| compound | space group | functional | V/N [A^3/atom] |
|---|---|---|---|
| Ba6Au2In | Immm, #71 | r²SCAN | 43 |
| La4Co3O10 | Fmm2, #42 | r²SCAN+U | 12 |